Computed values

r²SCAN+D4 predicts that the (010) surface of Be2HgZnS4 (space group Cm) (9.2 Å film) has an ionization potential of 6.1 eV.

optPBE-vdW predicts that the orthorhombic Hg3STe2 (100) surface (space group Imm2, no. 44) (4.5 Å thick film) has an ionization potential of 5.5 eV.

HSE predicts that the tetragonal AgHg2AlS4 (100) surface (space group I-42m, no. 121) (5.8 Å thick film) has an ionization potential of 7.0 eV.

GGA-PBEsol gives the (100) surface of InGa2Al3P6 (space group C2) (17.6 Å film) an ionization potential of 5.6 eV.

GGA-PBEsol gives Mg_Ga in a sheet of ordered In0.5Ga0.5S0.5Se0.5 (1/9 substitution) an ionization potential of 5.8 eV.

HSE predicts that the monoclinic Li2CaI4 (110) surface (space group C2/m, no. 12) (13.0 Å thick film) has an ionization potential of 7.2 eV.

HSE12 gives the (010) surface of Rb2Se5 (space group C2/m) (17.0 Å film) an ionization potential of 4.8 eV.

rVV10 predicts that a sheet of B7N4P3 (space group Cm) (2 layers) (remark: doubtful) has an ionization potential of 4.5 eV.

HSE gives Po_S in a sheet of ordered ReS0.5Se0.5Te (1/6 substitution) (remark: doubtful: the cell isn't fully relaxed) an ionization potential of 5.5 eV.

r²SCAN+SOC gives the hexagonal ordered Sc2CS0.5Se0.5 (11-20) surface (space group P-6m2, no. 187) (6.9 Å thick film) an ionization potential of 4.3 eV.

HSE03+SOC predicts that the (010) surface of Cs2NaVO4 (space group P21/m) (6.1 Å film) has an ionization potential of 5.4 eV.

HSE12s+SOC gives the (100) surface of SrGaAlS4 (space group P4/nbm) (11.0 Å film) an ionization potential of 7.2 eV.

GGA-PBEsol predicts that the LiInSi2O6 pyroxene (001) surface (10.1 Å thick film) has an ionization potential of 6.1 eV.

LDA gives the monoclinic Sr3Cr2O8 (100) surface (space group C2, no. 5) (8.6 Å thick film) an ionization potential of 3.8 eV.

TASK gives the (10-11) surface of Ac2S2Te (space group P-3m1) (11.1 Å film) an ionization potential of 2.6 eV.

LDA gives the (100) surface of Cs2PbBrI3 (space group Immm) (8.8 Å film) an ionization potential of 5.4 eV.

GGA-PBEsol predicts that the rhombohedral BaOsF6 (11-20) surface (space group R-3, no. 148) (3.7 Å thick film) has an ionization potential of 4.9 eV.

HSE12 gives the (010) surface of TbTaO4 (space group C2/c) (10.9 Å film) an ionization potential of 8.0 eV.

SCAN+rVV10 gives the (11-20) surface of InAl3As3Sb (space group R3m) (6.3 Å film) an ionization potential of 5.3 eV.

LDA predicts that a 2D sheet of TiSn4Se10 has an ionization potential of 5.9 eV.

mBEEF gives a 2D sheet of platinum disulfide an ionization potential of 6.9 eV.

BEEF-vdW gives a 2D sheet of orthorhombic ordered SnSe1.5Te0.5 (space group Pmn21, no. 31) (1 ML) (remark: doubtful) an ionization potential of 5.6 eV.

GGA-PBEsol gives the (11-20) surface of Cd4HgSTe4 (space group R3m) (4.5 Å film) an ionization potential of 5.4 eV.

HISS gives the tetragonal K3OBr (100) surface (space group P4/mbm, no. 127) (10.9 Å thick film) an ionization potential of 2.7 eV.